compound	space group	functional	result
MgAu₆	P4/mmm	r2SCAN	real part of the dielectric function at 633 nm -15; dielectric loss factor ε″ at 633 nm wavelength 10
AlReCl₈	Cmcm	r2SCAN+rVV10	absolute value of the nuclear quadrupole coupling constant of rhenium 1131 MHz; highest Re NQR frequency 339 MHz
EuMoH5	P21/m	r2SCAN	net magnetization 1.19 T; spin polarization of the density of states at the Fermi level 99 %
HfZrInC	R3m	r2SCAN	EF-referenced center of mass of the occupied In 5p partial DOS -2.40 eV; 2p orbital population per C atom (occupied states) 3.3; EF-referenced center of mass of the occupied C 2p partial DOS -3.45 eV
SrCu₂SiS₄	I222	r2SCAN	principal component of the electric field gradient at the strontium site 1.98 ×10²¹ V/m²; quadrupole asymmetry parameter for strontium 0.33; absolute value of the nuclear quadrupole coupling constant of strontium 14.6 MHz; highest Sr NQR frequency 2.41 MHz; principal component of the electric field gradient at the copper site -8.65 ×10²¹ V/m²; quadrupole asymmetry parameter for copper 0.33
TiVMoCo	P4mm	r2SCAN	formation enthalpy -0.15 eV/atom
CsMnFeCl₆	P312	HSE06	calculated VBM–CBM gap 2.34 eV
CuSH	P2₁	HSE06	calculated minimum direct band gap 2.78 eV; calculated SOC-corrected band gap 2.75 eV
Mg₂Zn₃Al	R3̄m	r2SCAN	calculated VBM–CBM gap 0.00 eV
In2Pu2Br7	Cmmm	r2SCAN+rVV10	volume per atom 33.8 A^3/atom
Ag4In5	C2/m	r2SCAN	4d orbital population per Ag atom (occupied states) 9.8; EF-referenced center of mass of the occupied Ag 4d partial DOS -5.29 eV; 5s orbital population per In atom (occupied states) 1.3; EF-referenced center of mass of the occupied In 5s partial DOS -5.13 eV; 5p orbital population per In atom (occupied states) 2.1; EF-referenced center of mass of the occupied In 5p partial DOS -3.38 eV
LiBiPd₂O₄	P4/nmm	r2SCAN	mn* parallel to the (001) plane 0.45 mₑ; electron effective mass along [001] 0.56 mₑ
TaPt₁₄Cu	P4/mmm	r2SCAN	Drude plasma frequency 4.63 eV; r.m.s. Fermi speed 3.25 ×10⁵ m/s; interconnect figure of merit ρλ 8.59 ×10⁻¹⁶ Ω m²; lowest plasma frequency ωp 4.06 eV; largest principal value of ωp 4.89 eV; best-axis ρλ 8.04 ×10⁻¹⁶ Ω m²
CsKEu₂Bi₂	P4mm	r2SCAN+rVV10	average Bader volume of Cs 45.6 Å3; average Bader volume of K 29.1 Å3; average Bader volume of Eu 26.8 Å3; average Bader volume of Bi 70.2 Å3
LaAg₂Zn₂	I4/mmm	r2SCAN	spectral extent of optical hyperbolicity 0.00 eV; average interband contribution to Im(ε) in the 800–2500 nm range 42
TiTaFeRu	P4mm	r2SCAN	principal component of the electric field gradient at the titanium site -0.22 ×10²¹ V/m²; quadrupole asymmetry parameter for titanium 0.00; absolute value of the nuclear quadrupole coupling constant of titanium 1.33 MHz; highest Ti NQR frequency 0.286 MHz; principal component of the electric field gradient at the tantalum site 3.15 ×10²¹ V/m²; quadrupole asymmetry parameter for tantalum 0.00